Ag2TiTeO6 in R3, no. 146
functional: r²SCAN
remark: signs depend on the cell's orientation
clamped-ion electro-optic coefficient r22: -0.30 pm/V
clamped-ion electro-optic coefficient r33: 1.20 pm/V
clamped-ion electro-optic coefficient r51: 0.66 pm/V
clamped-ion electro-optic coefficient r11: 0.38 pm/V
clamped-ion electro-optic coefficient r41: 0.00 pm/V
clamped-ion electro-optic coefficient r13: 0.59 pm/V

Bi2Ga2Al2O9 in Pbam, no. 55, temperature: 600 K
functional: r²SCAN
median mean free path of heat-carrying phonons: 30 nm
median vg (heat carriers): 2.6 km s⁻¹
thermal-conductivity-weighted median phonon lifetime: 11 ps

La2Ag2O2SeS in P4mm, no. 99
functional: r²SCAN
remark: signs depend on the cell's orientation
NLO coefficient d33: -2.00 pm/V
NLO coefficient d31: 1.70 pm/V

Ag2ZnSiTe4 in I-42m, no. 121
functional: r²SCAN+rVV10
rms displacement of Te along c at 298 K: 0.122 Å
Te RMS displacement ⊥ c at 298 K: 0.133 Å

ordered Cd0.875Zn0.125Te in F-43m, no. 216
functional: r²SCAN
hole Fröhlich polaron binding energy: 15 meV
Fröhlich polaron binding energy Ep (electron): 6 meV

Na3As in P63/mmc, no. 194
functional: r²SCAN with spin–orbit coupling
remark: The undoped crystal's own electrons and holes change the coefficient by 10 μV/K or more up to 10¹⁸ per cm³ at 600 K and up to 10¹⁹ at 900 K, and the second set's often at heavier doping and lower temperature too. Those values, of which some even have their sign reversed, hang on the gap, and on giving electrons and holes the same relaxation time. r2SCAN usually makes a gap too narrow. HSE06 gives these bands a gap of 0.66 eV
intrinsic a-axis thermopower at 600 K: -412 μV/K
intrinsic a-axis thermopower at 900 K: -263 μV/K
thermoelectric power of the undoped crystal parallel to the c axis at 600 K: -504 μV/K
thermoelectric power of the undoped crystal parallel to the c axis at 900 K: -340 μV/K

BaBi2F12 in P1, no. 1
functional: r²SCAN and r²SCAN+rVV10
largest linear electro-optic coefficient: 7.00 pm/V
(n³r)_max: 25.9 pm/V
largest n³r divided by the dielectric constant along the field: 3.08 pm/V

Ca2Cu(PO4)2 in C2/m, no. 12
functional: r²SCAN
formation energy from the elements: -2.65 eV per atom

HfZrGe2O8 in I-4m2, no. 119
functional: r²SCAN
remark: signs depend on the cell's orientation
electro-optical coefficient r51: 0.21 pm/V
electro-optical coefficient r13: -0.20 pm/V

NbFeP in Pnma, no. 62
functional: r²SCAN
ωp: 1.8 eV
vF,rms: 0.25 ×10⁶ m/s
electronic density of states N(EF) for both spin directions: 0.25 per eV per atom
total e–ph coupling constant: 0.14
transport electron-phonon coupling constant: 0.15
phonon energy at 50% of the integrated transport EPC strength λtr: 26 meV

Cd2Sn2SbP3 in C2, no. 5
functional: r²SCAN with spin–orbit coupling
remark: The undoped crystal's own electrons and holes change the coefficient by 10 μV/K or more up to 10¹⁸ per cm³ at 600 K and up to 10¹⁹ at 900 K, and the second set's often at heavier doping and lower temperature too. Those values, of which some even have their sign reversed, hang on the gap, and on giving electrons and holes the same relaxation time. r2SCAN usually makes a gap too narrow. HSE06 gives these bands a gap of 0.79 eV
undoped electrical conductivity over relaxation time at room temperature: 0.00017 ×10¹⁸ per Ω m s
undoped electrical conductivity over relaxation time at 600 K: 0.038 ×10¹⁸ per Ω m s
undoped electrical conductivity over relaxation time at 900 K: 0.29 ×10¹⁸ per Ω m s

PbPdO2 in Imma, no. 74
functional: r²SCAN
formation energy from the elements: -0.93 eV per atom

CaHfGe2O7 in C2, holes
functional: HSE06 with spin–orbit coupling
thermopower at 600 K for a doping level of 1e+18 cm⁻³: 767 μV/K
thermopower at 600 K for a doping level of 1e+19 cm⁻³: 569 μV/K
thermopower at 600 K for a doping level of 1e+20 cm⁻³: 372 μV/K
thermopower at 600 K for a doping level of 1e+21 cm⁻³: 183 μV/K

SrGe6N8 in Imm2
functional: r²SCAN
nearest-neighbour bond length d(Ge–N): 1.79 Å
nearest-neighbour bond length d(Sr–N): 2.66 Å

ferroelectric LiTaO3 in R3c, holes
functional: HSE06 with spin–orbit coupling
thermopower at 900 K for a doping level of 1e+18 cm⁻³: 888 μV/K
thermopower at 900 K for a doping level of 1e+19 cm⁻³: 690 μV/K
thermopower at 900 K for a doping level of 1e+20 cm⁻³: 492 μV/K
thermopower at 900 K for a doping level of 1e+21 cm⁻³: 296 μV/K

Tb2O2S in P-3m1, no. 164, temperature: 300 K
functional: r²SCAN
cubic anharmonic force as a percentage of the harmonic force at classical thermal displacements: 14
percentage contribution of four-phonon processes to the scattering of heat-carrying phonons: 4
tunnelling contribution as a percentage of thermal conductivity: 1

Sb2Se3 in P21/m
functional: r²SCAN with spin–orbit coupling
remark: The undoped crystal's own electrons and holes change the coefficient by 10 μV/K or more up to 10¹⁸ per cm³ at 600 K and up to 10¹⁹ at 900 K, and the second set's often at heavier doping and lower temperature too. Those values hang on the gap, and on giving electrons and holes the same relaxation time. r2SCAN usually makes a gap too narrow. HSE06 gives these bands a gap of 0.42 eV
intrinsic carrier concentration at room temperature: 3.3e+16 cm^-3
intrinsic carrier concentration at 600 K: 1.2e+18 cm^-3
intrinsic carrier concentration at 900 K: 6.6e+18 cm^-3

SrGaTaO5 in C2/c, no. 15, temperature: 600 K
functional: r²SCAN
wavenumber below which modes carry 50% of the heat in a polycrystal with 100 nm grains: 74 1/cm
wavenumber below which modes carry 90% of the heat in a polycrystal with 100 nm grains: 363 1/cm

TiCoBi in F-43m, no. 216, temperature: 600 K
functional: r²SCAN
frequency below which phonons contribute 50% of κL: 71 1/cm
frequency below which phonons contribute 90% of κL: 114 1/cm

PtP2S6 in C2, no. 5
functional: HSE06 with spin–orbit coupling
undoped electrical conductivity over relaxation time at 900 K: 8.8e-05 ×10¹⁸ per Ω m s

Ba5Bi2O10 in Cc, no. 9
functional: r²SCAN
one-dimensional r.m.s. amplitude of vibration of barium atoms at 298 K: 0.111 Å
one-dimensional r.m.s. amplitude of vibration of bismuth atoms at 298 K: 0.081 Å
one-dimensional r.m.s. amplitude of vibration of oxygen atoms at 298 K: 0.128 Å

Cs2MnS2 in Ibam
functional: r²SCAN+rVV10 and HSE06
εs: 7.5

CaMg2SbAs in P3m1, no. 156
functional: r²SCAN and r²SCAN+rVV10
remark: signs depend on the cell's orientation
clamped-ion electro-optic coefficient r33: 0.64 pm/V
clamped-ion electro-optic coefficient r22: -0.49 pm/V
clamped-ion electro-optic coefficient r51: 0.33 pm/V
clamped-ion electro-optic coefficient r13: 0.34 pm/V

Rb2ZnBr4 in P21/c
functional: r²SCAN+rVV10
highest phonon frequency ω_max: 243 1/cm
highest LO phonon frequency at Γ: 243 1/cm

Al2GeS in I-42d, no. 122
functional: r²SCAN
highest thickness-shear piezoelectric coupling K²: 0.9 %
thin-film piezo coefficient e31f (max.): 0.21 C/m²
maximum energy harvesting figure of merit: 0.4 GPa

Zn2AlO2N in Cmc21, no. 36
functional: r²SCAN
single-crystal elastic constant C44: 60.0 GPa
single-crystal elastic constant C55: 53.3 GPa
single-crystal elastic constant C66: 58.2 GPa

AgHgPS4 in Pc, no. 7
functional: r²SCAN
maximum polar-mode LO frequency ωLO: 550 1/cm

AgIn(SeO4)2 in C2/m, no. 12
functional: r²SCAN
vibrational contribution to the free energy at 50 K: 68 meV atom⁻¹
vibrational contribution to the free energy at 100 K: 65 meV atom⁻¹
vibrational contribution to the free energy at 200 K: 51 meV atom⁻¹
vibrational contribution to the free energy at 298 K: 30 meV atom⁻¹
vibrational contribution to the free energy at 600 K: -70 meV atom⁻¹
vibrational contribution to the free energy at 1000 K: -256 meV atom⁻¹

sulvanite Cu3NbTe4, temperature: 600 K
functional: r²SCAN+rVV10
wavenumber below which modes carry 50% of the heat in a polycrystal with 100 nm grains: 40 1/cm
wavenumber below which modes carry 90% of the heat in a polycrystal with 100 nm grains: 74 1/cm

CdS in P63mc, no. 186
functional: r²SCAN+rVV10
mean on-site force constant Φii of Cd: 98 N/m
mean on-site force constant Φii of S: 129 N/m

K3Cu3P2 in R-3m, no. 166, temperature: 300 K
functional: r²SCAN
frequency below which phonons contribute 50% of κL: 40 1/cm
frequency below which phonons contribute 90% of κL: 113 1/cm

rutile CoF2, temperature: 300 K
functional: r²SCAN+U
cubic anharmonic force as a percentage of the harmonic force at classical thermal displacements: 21
percentage contribution of four-phonon processes to the scattering of heat-carrying phonons: 13
tunnelling contribution as a percentage of thermal conductivity: 3